InGaZnO₄ (amorphous, quench rate = 3 K/ps), O atom (bonded to 2 Ga and 2 Zn; 3.20 Å from the defect) at interstitial H (charge -1; as H on metal; nearest metals Zn at 1.7 Å, In at 2.0 Å, Ga at 2.4 Å, Zn at 3.0 Å and Ga at 3.1 Å) by LAK on r2SCAN geometries (remark: such values missed their lab check; a learned potential made the glass; usually not the lowest form at this charge) -> ¹⁷O quadrupolar coupling constant C_Q -2.17 MHz